formula  space group  functional  result
Ag₄Sc₃Si₄  Immm  r2SCAN  cell volume per atom 17.6 Å^3/atom
V₃P₂O₈  P2₁/c  r2SCAN+U shifted to the HSE06 gap  optical absorption edge at 1 μm⁻¹ (direct transitions only) 4.33 eV; calculated offset of the absorption onset above the band gap 0.48 eV; optical absorption edge at 10 μm⁻¹ (direct transitions only) 5.56 eV; direct optical absorption coefficient α at λ = 589 nm 0.00 per μm; photovoltaic efficiency limit of a 0.5 μm film from direct optical transitions 0.0 %
HoCuW2O8  P2/c  r2SCAN  avg. Bader charge (Ho) 2.29 e; avg. Bader charge (Cu) 0.95 e; avg. Bader charge (W) 3.05 e; avg. Bader charge (O) -1.17 e
AmBS₃  Pna2₁  HSE06  calculated energy band gap 1.63 eV